Relaxed structures from a DFT study of interstitial O near the interface of Al2O3 on Al0.25Ga0.75N(0001)

They can include metastable forms and reference structures, such as a clean host or a free molecule. Learned potentials proposed many of the starting structures, and made any amorphous part.

A periodic cell (Al142Ga112H8N150O159), relaxed in HSE06:
571
Lattice="11.037 11.47 0 -11.92 11.47 0 -0.3357 -0.4538 23.5157" pbc="T T T"
N -8.43 12.362 0.019
N 3.047 12.359 0.016
N -6.356 14.656 0.034
N 5.131 14.654 0.044
N 2.523 4.004 0.119
N -0.533 4.796 0.116
N -3.641 5.497 0.072
N 0.796 10.095 0.069
N 2.085 15.473 0.117
N -0.968 16.28 0.096
N -4.08 16.986 0.053
N 0.359 21.568 0.065
N 0.355 1.687 0.205
N 4.703 6.298 0.2
N -4.564 8.596 0.191
N 6.916 8.607 0.181
N -0.081 13.149 0.188
N -3.201 13.878 0.158
N 8.279 13.872 0.156
N 4.266 17.764 0.206
N 1.728 7.087 0.284
N -1.443 7.846 0.331
N -7.533 9.336 0.257
N 3.941 9.335 0.254
N -2.37 10.926 0.337
N 9.112 10.928 0.328
N -5.385 11.64 0.332
N 6.09 11.641 0.319
N 1.293 18.56 0.279
N -1.881 19.323 0.323
Al -6.749 12.936 0.729
Al 4.727 12.934 0.728
Ga -9.74 13.654 0.726
Ga 1.74 13.654 0.722
Ga -1.427 14.489 0.717
Ga -4.588 15.214 0.656
Ga 6.902 15.191 0.689
Ga -1.006 3.008 0.753
Ga 1.215 5.259 0.804
Ga -1.913 6 0.808
Ga -4.945 6.765 0.783
Al 3.48 7.581 0.846
Ga -8.915 10.631 0.761
Ga 2.56 10.629 0.761
Ga -0.527 11.344 0.813
Ga -7.609 15.944 0.763
Ga 3.874 15.938 0.767
Ga 0.779 16.733 0.798
Ga -2.348 17.477 0.799
Ga -5.39 18.25 0.769
Al 3.043 19.049 0.846
Ga -0.966 22.814 0.808
Ga 0.35 8.357 0.857
Ga -2.818 9.093 0.902
Ga 8.663 9.1 0.896
Al -5.817 9.84 0.867
Al 5.658 9.845 0.859
Al -3.638 12.195 0.888
Al 7.837 12.193 0.882
Ga -0.088 19.829 0.851
N -4.556 15.247 2.639
N -0.968 2.97 2.707
N 4.301 4.504 2.723
N -4.962 6.798 2.74
N 6.503 6.828 2.721
N 3.386 7.571 2.734
N 5.647 9.905 2.745
N -8.929 10.676 2.724
N 2.539 10.676 2.723
N -6.747 12.87 2.681
N 4.721 12.871 2.673
N -9.768 13.643 2.703
N 1.708 13.646 2.697
N -1.384 14.461 2.66
N 6.95 15.196 2.689
N 3.869 15.965 2.727
N 2.957 19.037 2.733
N 1.23 5.308 2.758
N -1.874 6.009 2.763
N 0.384 8.313 2.798
N -2.762 9.086 2.817
N 8.718 9.098 2.813
N -5.818 9.896 2.755
N -0.543 11.377 2.759
N 10.945 11.375 2.751
N -3.675 12.174 2.785
N 7.794 12.157 2.761
N 0.801 16.784 2.75
N -2.308 17.493 2.756
N -0.05 19.786 2.792
Ga -3.193 14.008 3.228
Ga 2.54 3.983 3.342
Ga 4.743 6.297 3.347
Ga -7.617 9.37 3.343
Ga 3.857 9.376 3.347
Al -5.418 11.658 3.346
Al 6.052 11.663 3.337
Al -8.478 12.407 3.341
Al 2.993 12.407 3.336
Ga -0.084 13.181 3.345
Ga -6.292 14.68 3.306
Ga 5.19 14.668 3.32
Ga 2.102 15.454 3.343
Ga -4.1 17.015 3.335
Ga 0.362 1.7 3.354
Ga -0.535 4.745 3.38
Ga -3.653 5.5 3.359
Al 1.673 7.05 3.375
Ga -1.415 7.798 3.381
Ga -4.531 8.574 3.41
Ga 6.942 8.6 3.401
Ga 0.799 10.122 3.405
Ga -2.321 10.881 3.403
Ga 9.159 10.896 3.391
Ga 8.288 13.947 3.353
Ga -0.965 16.229 3.384
Ga 4.305 17.755 3.353
Al 1.239 18.523 3.372
Ga -1.854 19.286 3.38
Ga 0.364 21.592 3.398
N -3.133 14.462 5.095
N 6.073 11.664 5.239
N 0.315 1.719 5.313
N -2.696 2.475 5.314
N 2.529 3.979 5.296
N -0.55 4.69 5.34
N -3.67 5.534 5.315
N -6.688 6.312 5.313
N 4.784 6.329 5.308
N 1.66 7.036 5.276
N -1.43 7.785 5.332
N -7.659 9.379 5.296
N 3.829 9.396 5.299
N -10.654 10.135 5.344
N 9.171 10.849 5.344
N -5.426 11.609 5.254
N -8.509 12.37 5.261
N 2.957 12.371 5.254
N -0.133 13.206 5.301
N -6.307 14.698 5.267
N 5.201 14.685 5.279
N 2.108 15.453 5.297
N -0.936 16.236 5.344
N -4.129 17.139 5.284
N 1.233 18.525 5.27
N -1.883 19.33 5.33
N -4.497 8.543 5.367
N 6.975 8.608 5.353
N 0.811 10.132 5.351
N -2.289 10.717 5.351
Ga 2.096 2.193 5.945
Al -0.974 2.948 5.947
Ga -4.067 3.725 5.919
Ga 4.292 4.522 5.887
Ga -1.872 5.992 5.926
Al -4.954 6.786 5.916
Al 6.508 6.869 5.907
Ga -8.054 7.577 5.92
Ga 3.418 7.592 5.914
Ga 0.344 8.326 5.94
Al -2.726 8.992 5.944
Al 8.731 9.098 5.927
Ga -5.891 9.815 5.926
Ga 5.618 9.893 5.914
Al -8.932 10.635 5.928
Al 2.539 10.638 5.925
Ga 7.84 12.153 5.924
Ga -6.741 12.906 5.914
Ga 4.726 12.905 5.9
Ga 1.652 13.669 5.94
Ga -4.604 15.375 5.892
Ga 3.879 15.974 5.893
Ga -2.308 17.513 5.91
Ga -0.093 19.805 5.936
Ga -0.091 -0.08 5.962
Ga 1.214 5.255 5.951
Ga -0.551 11.402 5.969
O -2.888 13.384 6.028
Al -1.373 14.489 5.964
Ga 0.81 16.752 5.958
Ga -3.721 11.751 6.089
N 4.271 4.494 7.829
N -4.946 6.792 7.805
N 6.531 6.813 7.795
N -2.72 9.054 7.841
N 8.751 9.103 7.825
N -8.911 10.604 7.83
N 2.563 10.608 7.827
N -4.484 15.168 7.821
N 3.831 15.962 7.835
N -0.057 -0.052 7.921
N 2.059 2.226 7.924
N -0.978 2.896 7.859
N -4.041 3.692 7.873
N 1.252 5.224 7.928
N -1.858 5.99 7.869
N -8.046 7.617 7.873
N 3.431 7.623 7.868
N 0.347 8.312 7.891
N -5.908 9.846 7.873
N 5.581 9.881 7.863
N -0.511 11.422 7.929
N 7.842 12.174 7.884
N -6.755 12.902 7.863
N 4.718 12.914 7.853
N 1.623 13.696 7.921
N -1.37 14.42 7.885
N 0.826 16.709 7.935
N -2.3 17.488 7.855
N -0.092 19.787 7.887
N -3.671 12.034 8.001
Al -3.156 13.87 8.342
Ga -6.723 6.292 8.421
Ga 4.759 6.299 8.411
Ga 6.96 8.623 8.438
Ga -6.286 14.699 8.431
Ga 5.185 14.702 8.442
Al 0.332 1.685 8.544
Al -2.728 2.444 8.461
Al 2.575 3.968 8.48
Ga -0.566 4.705 8.51
Ga -3.637 5.511 8.474
Ga 1.681 7.051 8.509
Ga -1.412 7.764 8.52
Ga -4.519 8.599 8.453
Al -7.633 9.365 8.482
Al 3.854 9.38 8.469
Ga -10.671 10.094 8.538
Ga 0.808 10.096 8.538
Ga 9.194 10.887 8.499
Ga 6.059 11.664 8.503
Ga -8.527 12.39 8.514
Ga 2.955 12.392 8.51
Al -0.105 13.168 8.548
Al 2.132 15.44 8.481
Ga -1 16.209 8.518
Ga -4.072 16.99 8.457
Ga 1.239 18.527 8.515
Ga -1.864 19.267 8.5
Ga -2.262 10.824 8.56
Ga -5.461 11.621 8.567
N -2.699 2.467 10.345
N -6.709 6.274 10.341
N 4.772 6.276 10.33
N -3.142 13.93 10.272
N 2.656 3.977 10.391
N -3.665 5.53 10.423
N -4.539 8.69 10.387
N 6.941 8.697 10.371
N -7.626 9.407 10.379
N 3.856 9.411 10.366
N 9.217 10.882 10.447
N -6.313 14.734 10.366
N 5.163 14.736 10.378
N 2.212 15.446 10.394
N -4.107 16.999 10.405
N -1.858 19.23 10.449
N 0.306 1.679 10.496
N -0.598 4.691 10.481
N 1.698 7.025 10.483
N -1.412 7.746 10.466
N -10.627 10.041 10.504
N 0.854 10.039 10.506
N -2.249 10.86 10.49
N -5.474 11.664 10.514
N 6.021 11.675 10.466
N -8.555 12.359 10.484
N 2.927 12.359 10.481
N -0.134 13.145 10.498
N -1.042 16.178 10.486
N 1.254 18.498 10.489
Ga -4.073 3.709 10.92
Ga 1.239 5.196 10.893
Ga -4.501 15.167 10.888
Ga 0.795 16.668 10.896
Al -1.018 2.927 11.045
Al 4.391 4.559 10.979
Ga -4.974 6.855 10.97
Ga 6.509 6.861 10.954
Ga -7.983 7.59 10.983
Ga 3.5 7.594 10.97
Ga -2.729 9.088 11.024
Ga 8.749 9.106 10.998
Al -5.886 9.892 11.012
Al 5.596 9.905 10.986
Ga -3.628 12.168 11.031
Ga -6.802 12.985 11.04
Ga 4.682 12.98 11.029
Al -1.472 14.399 11.011
Al 3.942 16.026 10.989
Ga 2.085 2.229 11.069
Al -8.926 10.599 11.117
Al 2.556 10.598 11.112
Ga 7.843 12.155 11.057
Ga 1.643 13.697 11.067
Ga -0.103 19.723 11.146
Ga -1.937 5.998 11.182
Ga 0.345 8.251 11.151
Ga -11.978 11.283 11.184
Ga -0.49 11.283 11.201
Ga -2.382 17.479 11.168
H 7.884 12.183 12.596
H -3.559 12.255 12.571
O 1.159 4.987 12.723
O -4.871 7.333 12.735
O 6.608 7.347 12.718
O -6.143 9.884 12.748
O 5.337 9.902 12.726
O -4.581 14.829 12.729
O -7.176 16.23 12.745
O 0.724 16.456 12.726
O -7.596 7.466 12.784
O 3.884 7.474 12.772
O -2.403 8.942 12.841
O -7.185 13.498 12.85
O 4.296 13.488 12.849
O -1.519 14.443 12.847
O 6.895 14.829 12.752
O 4.298 16.224 12.755
O -2.843 20.429 12.82
O -1.072 2.973 12.872
O -8.882 10.783 12.914
O 2.597 10.784 12.91
O 1.878 2.427 12.991
O -2.47 6.099 13.016
O -0.232 10.716 13.001
O 1.435 13.892 12.99
O -2.916 17.583 13.001
O -0.202 19.341 13.05
O -0.677 22.195 12.99
O 0.242 7.868 13.054
Al -3.315 7.63 13.572
Al 5.251 14.847 13.629
Al -6.222 14.855 13.617
Al -3.755 19.117 13.554
Al 0.513 3.56 13.671
Al -6.152 8.275 13.707
Al 5.33 8.287 13.69
Al -3.162 14.305 13.732
Al 0.064 15.025 13.657
Al -2.72 2.845 13.751
Al 4 6.033 13.796
Al 0.841 6.366 13.79
Al -7.311 10.717 13.842
Al 4.171 10.728 13.832
Al 3.553 17.495 13.807
Al 0.397 17.837 13.787
Al -1.338 20.661 13.944
Al -0.895 9.184 13.956
Al -8.594 13.635 13.989
Al 2.883 13.628 13.986
Al 1.145 11.146 14.197
Al -10.335 11.153 14.192
O -0.36 5.345 14.599
O 2.418 6.166 14.649
O -3.226 12.741 14.624
O 8.253 12.745 14.624
O -0.809 16.824 14.594
O 6.974 8.558 14.75
O 1.969 17.636 14.657
Al -2.139 5.695 14.805
O -4.507 8.549 14.763
O -6.373 11.861 14.815
O 5.107 11.865 14.815
O -7.767 15.005 14.844
O 3.709 14.996 14.848
Al -2.589 17.169 14.787
O -6.369 6.764 14.923
O 5.112 6.775 14.91
O -7.233 9.292 14.878
O 4.252 9.3 14.865
O -1.876 7.59 14.998
O -8.817 12.16 14.998
O 2.662 12.155 14.998
O -2.897 15.417 15.034
O -2.323 19.068 14.986
O 0.444 0.797 15.068
O -2.452 3.946 15.055
O 0.753 9.64 15.131
O -1.994 10.186 15.123
O 9.485 10.192 15.115
O 0.002 12.26 15.072
O -5.225 14.375 15.073
O 6.252 14.377 15.086
O 0.313 21.118 15.125
Al -1.75 11.908 15.264
Al 9.731 11.914 15.262
O 0.852 3.348 15.403
Al -4.871 12.548 15.43
Al 6.608 12.549 15.433
O 0.39 14.814 15.393
O -3.949 5.846 15.539
O -4.395 17.316 15.527
Al -3.465 9.533 15.844
Al 8.016 9.536 15.836
Al -4.963 7.23 16.017
Al 6.517 7.234 16.004
Al -3.974 4.132 16.185
Al -4.414 15.602 16.173
Al -0.109 4.738 16.332
Al -0.563 16.204 16.323
Al 2.365 6.346 16.418
O -4.203 11.002 16.405
O 7.278 11.004 16.404
Al -7.401 12.219 16.353
Al 4.077 12.219 16.354
Al 1.914 17.812 16.426
Al 0.555 1.927 16.558
Al -7.449 9.022 16.567
Al 4.035 9.025 16.554
Al 0.108 13.395 16.557
Al -7.563 15.327 16.587
Al 3.915 15.325 16.591
O -8.966 8.094 16.739
O 2.521 8.097 16.732
O -1.163 1.284 16.781
O -1.723 5.683 16.822
Al 0.992 9.1 16.778
O -1.608 12.75 16.782
O -2.173 17.153 16.812
Al 0.55 20.578 16.773
O 0.749 6.141 16.865
Al -1.829 7.464 16.915
O 0.299 17.598 16.874
Al -2.272 18.935 16.905
O -3.487 8.166 16.986
O -5.761 12.8 17.029
O 5.716 12.797 17.032
O -3.929 19.638 16.976
O -8.096 13.732 17.135
O 3.381 13.73 17.139
O -6.166 7.94 17.229
O 5.314 7.942 17.22
O -5.985 15.882 17.228
O 5.492 15.882 17.235
O 3.273 5.11 17.291
O -0.669 8.77 17.307
O -7.524 10.657 17.3
O 3.954 10.655 17.297
O 2.831 16.579 17.293
O -1.112 20.242 17.298
O -0.202 3.411 17.555
O -0.646 14.878 17.553
O -2.986 3.701 17.671
O -3.427 15.169 17.661
Al -4.753 11.75 17.925
Al 6.728 11.749 17.925
Al -1.864 2.384 17.952
O -10.407 12.799 18.001
O 1.066 12.798 18.002
Al -2.309 13.851 17.952
O -9.915 9.806 18.361
O 1.563 9.801 18.365
Al -2.397 5.241 18.562
O -3.433 12.569 18.649
O 8.049 12.571 18.645
Al -2.839 16.71 18.552
Al -8.657 13.705 18.812
Al 2.825 13.704 18.816
O -1.754 7.107 18.864
Al 5.064 7.585 18.943
O -2.193 18.575 18.852
Al -6.415 7.584 18.952
Al -1.199 9.212 18.978
Al -6.033 16.017 19.049
Al -1.637 20.685 18.969
O -5.577 10.706 19.089
O 5.902 10.704 19.085
Al -10.397 11.386 19.102
Al 1.079 11.384 19.102
Al 5.446 16.016 19.055
O 2.103 3.593 19.217
Al 2.924 5.221 19.243
O -2.796 10.016 19.224
O 8.685 10.017 19.214
Al -7.396 10.571 19.215
Al 4.082 10.568 19.212
O -0.635 10.924 19.188
O 1.664 15.061 19.216
Al 2.484 16.69 19.245
O -1.074 22.397 19.182
Al 0.275 3.363 19.338
O 4.646 5.922 19.302
O -7.741 8.733 19.264
O 3.737 8.731 19.264
Al -0.164 14.828 19.333
O 4.206 17.39 19.307
O 1.679 6.563 19.36
O 1.242 18.034 19.358
O -0.926 2.063 19.482
O -0.837 4.84 19.503
Al 1.939 8.366 19.53
O -8.523 11.995 19.47
O 2.953 11.993 19.47
O -1.37 13.532 19.482
O -7.137 14.666 19.53
O 4.343 14.665 19.534
O -1.28 16.307 19.503
Al 1.498 19.838 19.525
O -3.953 5.119 19.578
Al -2.078 11.861 19.569
Al 9.403 11.863 19.566
O -4.394 16.59 19.57
Al -0.189 6.572 19.698
Al -4.373 9.607 19.733
Al 7.109 9.606 19.724
Al -0.628 18.044 19.686
O -4.993 8.019 19.817
O 6.485 8.019 19.809
O 0.111 8.428 19.962
O -0.328 19.899 19.951
O -10.339 11.126 21.019
O 1.139 11.123 21.021
O 0.54 3.527 21.22
O 3.039 5.039 21.173
O -7.501 10.531 21.192
O 3.978 10.529 21.189
O -5.217 13.473 21.229
O 6.265 13.474 21.228
O 0.101 14.995 21.214
O 2.598 16.509 21.174
O -9.438 8.59 21.345
O 2.041 8.588 21.348
O -2.641 11.998 21.294
O 8.842 12 21.29
O -8.525 13.672 21.425
O 2.958 13.671 21.427
Al -6.706 14.329 21.414
Al 4.776 14.327 21.421
O -6.134 16.153 21.419
O 5.344 16.151 21.426
O -1.113 17.764 21.449
O -2.553 3.767 21.48
Al -3.897 5.045 21.517
O -0.675 6.287 21.46
O -4.252 9.676 21.504
O 7.232 9.679 21.493
Al -8.742 11.847 21.549
Al 2.737 11.844 21.549
O -2.997 15.238 21.474
Al -4.336 16.524 21.507
O -3.471 6.844 21.612
O -6.666 7.559 21.602
O 4.815 7.561 21.599
O -1.464 9.198 21.633
Al 0.468 9.519 21.633
O -3.907 18.323 21.598
O -1.899 20.673 21.624
Al 0.028 20.992 21.63
Al 2.233 3.556 21.75
Al -0.895 4.464 21.712
Al 1.792 15.024 21.748
Al -1.335 15.941 21.692
Al 4.461 5.815 21.848
Al -4.864 7.993 21.761
Al 6.617 7.998 21.753
Al -3.6 13.511 21.773
Al 7.881 13.51 21.776
Al -7.817 8.924 21.905
Al 3.663 8.924 21.903
Al 4.019 17.282 21.854
Al -1.86 7.459 22.019
Al -2.74 10.396 22.031
Al 8.742 10.398 22.025
Al -2.297 18.935 22.011
H 0.014 1.212 22.701
H -0.41 12.656 22.685
H 1.36 6.658 22.781
H -5.687 11.165 22.824
H 5.784 11.17 22.811
H 0.926 18.133 22.776
